First-principles data

compound; symmetry; measured; functional; remark; computed least direct gap [eV]
TlPb2O2Br3; #12; -; optB86b-vdW; -; 1.79
TbBS3; Pna21; -; hybrid DFT (HSE06); 4f levels left out; 3.37
lead aluminate (PbAl2O4); #40; -; hybrid DFT (HSE06); -; 4.98
SrSeF; #64; -; hybrid DFT (HSE06); -; 2.44
Na3B7O12; I-43d; -; DFT (r2SCAN); -; 6.69
AgV2SbO8; #12; -; DFT (LDA); -; 1.27
orthorhombic lead dichloride; -; band gap 4.86 eV (orthorhombic, 5 K, from n=1 and n=2 excitons, assumed hydrogenic, exciton series); hybrid DFT (HSE06); -; 4.14
Pb2OSe; Pnma; -; hybrid DFT (HSE06); -; 1.56